Calculated properties

HSE06 ΔSCF on r²SCAN+rVV10 geometries predicts that a surface Ga atom (bonded to 3 N, and to Cl of the adsorbate; 0.1 Å below the adsorbate-free surface's top heavy atom) beside intact adsorbed SiMe3Cl on bare GaN(10-10) (coverage 1.01 per nm²) (remark: its lab check passed, but had no case like this; its calibration, in a metal, may not carry over; at best metastable, as a reacted form is lower) has a Ga 2p3/2 BE (vs. E_vac of the adsorbate-free surface, one-point calibration to experiment) of 1122.15 eV.